## β-Ga2O3 (C2/m) with Re on 4.17% of the Ga sites (1.6×10²¹ cm⁻³), periodic array of neutral dopants, site beside 6 O, at the undoped r2SCAN lattice, site symmetry m, no spin-orbit coupling
TASK on r²SCAN geometries results
remark: not checked against measurements; dopant states pin the Fermi level, so the carrier count is an estimate
calculated center of gravity of the majority-spin in-gap impurity band relative to the valence-band maximum: 2.99 eV
calculated lowest energy of the dopant-induced majority-spin band in the gap, referenced to the top of the valence band: 2.78 eV
calculated top of the spin-up (majority) in-gap impurity band, referenced to the valence band top: 3.22 eV
proportion of majority-spin in-gap impurity band states occupied by electrons: 100 %
Re character of the majority-spin in-gap impurity band: 78 %
contribution of the atoms neighboring Re to the majority-spin in-gap impurity band: 14 %

## W-doped α-Ga2O3 (R-3c) with 3.12% of the Ga sites substituted (1.3×10²¹ cm⁻³), periodic array of neutral dopants, at the undoped r2SCAN lattice, site symmetry 3, no spin-orbit coupling
r²SCAN results
remark: not checked against measurements
calculated center of gravity of the majority-spin in-gap impurity band relative to the valence-band maximum: 3.50 eV
calculated lowest energy of the dopant-induced majority-spin band in the gap, referenced to the top of the valence band: 3.49 eV
calculated top of the spin-up (majority) in-gap impurity band, referenced to the valence band top: 3.51 eV
proportion of majority-spin in-gap impurity band states occupied by electrons: 100 %
W character of the majority-spin in-gap impurity band: 78 %
contribution of the atoms neighboring W to the majority-spin in-gap impurity band: 12 %

## AlAs (space group F-43m) doped with 6.8×10²⁰ cm⁻³ Ge occupying 3.12% of the Al sublattice, periodic array of neutral dopants, at the undoped r2SCAN lattice, no spin-orbit coupling
TASK on r²SCAN geometries results
remark: not checked against measurements
calculated center of gravity of the majority-spin in-gap impurity band relative to the valence-band maximum: 1.99 eV
calculated lowest energy of the dopant-induced majority-spin band in the gap, referenced to the top of the valence band: 1.70 eV
calculated top of the spin-up (majority) in-gap impurity band, referenced to the valence band top: 2.06 eV
proportion of majority-spin in-gap impurity band states occupied by electrons: 98 %
Ge character of the majority-spin in-gap impurity band: 31 %
contribution of the atoms neighboring Ge to the majority-spin in-gap impurity band: 47 %

## hexagonal ZnO (P63mc) with V substituting for 6.25% of the Zn atoms (2.6×10²¹ cm⁻³), periodic array of neutral dopants, at the undoped r2SCAN lattice, no spin-orbit coupling
LAK on r²SCAN geometries results
remark: not checked against measurements
calculated center of gravity of the majority-spin in-gap impurity band relative to the valence-band maximum: 1.26 eV
calculated lowest energy of the dopant-induced majority-spin band in the gap, referenced to the top of the valence band: 1.20 eV
calculated top of the spin-up (majority) in-gap impurity band, referenced to the valence band top: 1.35 eV
proportion of majority-spin in-gap impurity band states occupied by electrons: 100 %
V character of the majority-spin in-gap impurity band: 80 %
contribution of the atoms neighboring V to the majority-spin in-gap impurity band: 12 %

## InGaZnO4 (R3m) with Pb on 11.1% of the Ga sites (1.4×10²¹ cm⁻³), crystal with Ga and Zn in separate layers, periodic array of neutral dopants, at the undoped r2SCAN lattice, no spin-orbit coupling
HSE06 on r²SCAN geometries results
remark: not checked against measurements
calculated center of gravity of the majority-spin in-gap impurity band relative to the valence-band maximum: 2.00 eV
calculated lowest energy of the dopant-induced majority-spin band in the gap, referenced to the top of the valence band: 1.61 eV
calculated top of the spin-up (majority) in-gap impurity band, referenced to the valence band top: 2.08 eV
proportion of majority-spin in-gap impurity band states occupied by electrons: 100 %
Pb character of the majority-spin in-gap impurity band: 36 %
contribution of the atoms neighboring Pb to the majority-spin in-gap impurity band: 47 %

## cubic ZnS (F-43m) with Ga at 3.12% of the Zn positions and a dopant density of 8.0 × 10²⁰ /cm³, periodic array of neutral dopants, at the undoped r2SCAN lattice, no spin-orbit coupling
LAK on r²SCAN geometries results
remark: not checked against measurements
calculated center of gravity of the majority-spin in-gap impurity band relative to the valence-band maximum: 2.70 eV
calculated lowest energy of the dopant-induced majority-spin band in the gap, referenced to the top of the valence band: 2.49 eV
calculated top of the spin-up (majority) in-gap impurity band, referenced to the valence band top: 2.74 eV
proportion of majority-spin in-gap impurity band states occupied by electrons: 100 %
Ga character of the majority-spin in-gap impurity band: 40 %
contribution of the atoms neighboring Ga to the majority-spin in-gap impurity band: 46 %

## crystalline BP (F-43m) containing 3.12 O_P impurities per hundred P sites (1.3×10²¹ cm⁻³), periodic array of neutral dopants, at the undoped r2SCAN lattice, site symmetry 3m, no spin-orbit coupling
HSE06 on r²SCAN geometries results
remark: not checked against measurements
calculated center of gravity of the majority-spin in-gap impurity band relative to the valence-band maximum: 0.76 eV
calculated lowest energy of the dopant-induced majority-spin band in the gap, referenced to the top of the valence band: 0.62 eV
calculated top of the spin-up (majority) in-gap impurity band, referenced to the valence band top: 0.81 eV
proportion of majority-spin in-gap impurity band states occupied by electrons: 100 %
O character of the majority-spin in-gap impurity band: 6 %
contribution of the atoms neighboring O to the majority-spin in-gap impurity band: 43 %